{"compound": "Y3GaAlN5", "space_group": "Cm", "method": "MACE-MPA-0 (machine-learned potential)", "heat of formation [eV per atom]": -1.1}
{"compound": "rhombohedral InGa₃O₆", "space_group": "R3̄, No. 148", "system": "R3̄ ordering, 12% unlike pairs", "method": "GGA-PBEsol", "atomic volume [A^3/atom]": 10}
{"compound": "ZrSiO4", "space_group": "F-43m", "method": "PW91", "electron effective mass m* [mₑ]": 0.51}
{"compound": "cubic TiSiO₄", "space_group": "F4̄3m, No. 216", "system": "lattice fixed to that of SnSiO₄", "method": "PBE+U", "computed smallest valence-to-conduction band gap at the same k-point [eV]": 3.822}
{"compound": "chalcopyrite MgSiN2", "space_group": "I-42d", "system": "+1% uniaxial strain along [001]", "method": "GGA-PBE", "reciprocal of the direction-averaged inverse hole effective mass [mₑ]": 1.479}
{"compound": "cubic Cs₂TlBiBr₆", "space_group": "Fm3̄m, No. 225", "method": "HSE06@PBE", "computed VBM–CBM gap [eV]": 2.2}
{"compound": "HfZrSeS₃O₂", "system": "isolated sheet, biaxial in-plane strain ε = -2%", "method": "DFT-LDA", "remark": "doubtful", "valence band maximum below the vacuum level [eV]": 5.0}
{"compound": "monoclinic Zr₄Hf₃N₇", "space_group": "C2/m, No. 12", "system": "under biaxial strain of +1% in the (001) plane", "method": "r2SCAN meta-GGA", "N(E) within ~0.4 eV of E_F [states/eV per atom]": 0.289, "strain-induced change in total energy [meV atom⁻¹]": 3.591, "mean in-plane stress (negative in compression) [GPa]": 4.985}
{"compound": "hexagonal TaSiC₂", "space_group": "P6₃mc, No. 186", "method": "GGA-PBEsol", "length of lattice vector a [Å]": 3.203, "cell parameter along the c axis [Å]": 10.98, "mass density [g/cm³]": 7.933, "average nearest-neighbor distance ⟨d_NN⟩ [Å]": 1.957}
{"compound": "orthorhombic Hf₂Nb₃", "space_group": "Fmmm, No. 69", "system": "ε_biax = +1.5% in the (100) plane, all other strains zero", "method": "GGA-PBE", "N(E) within ~0.2 eV of E_F [states/eV per atom]": 1.613, "strain-induced change in total energy [meV atom⁻¹]": 6.402, "mean in-plane stress (negative in compression) [GPa]": 3.961}
{"compound": "SnSiC2", "space_group": "P-4m2", "method": "GGA-PBEsol", "length of lattice vector a [Å]": 3.304, "cell parameter along the c axis [Å]": 4.719, "mass density [g/cm³]": 5.505, "average nearest-neighbor distance ⟨d_NN⟩ [Å]": 1.982, "minimum first-shell coordination distance d_min of Si [Å]": 1.928, "maximum first-shell Si–neighbour separation r_max [Å]": 1.928}
{"compound": "orthorhombic FeCoPdNi", "space_group": "Pmmm, No. 47", "method": "GGA-PBEsol", "computed VBM–CBM gap [eV]": 0.0}
{"compound": "Cd4S3Se", "space_group": "Pmm2", "system": "-0.8% biaxial strain in the (001) plane", "method": "GGA-PBE", "atomic volume [A^3/atom]": 27}
{"compound": "trigonal Cd₃SSeTe", "space_group": "P3m1, No. 156", "system": "lattice fixed to that of Hg₃SSeTe", "method": "GGA-PBE", "average nearest-neighbor distance ⟨d_NN⟩ [Å]": 2.680, "average Cd-site bond length (4 nearest neighbors) [Å]": 2.739}
{"compound": "trigonal Re₂S₂SeTe", "space_group": "P3m1, No. 156", "method": "DFT-LDA", "net magnetization [Bohr magnetons per atom]": 0.0}
{"compound": "Pt₂SSe₂Te", "system": "isolated sheet", "method": "PBE+D3(BJ)", "length of lattice vector a [Å]": 3.771, "average nearest-neighbor distance ⟨d_NN⟩ [Å]": 2.530, "out-of-plane distance between the outermost atoms [Å]": 7.720}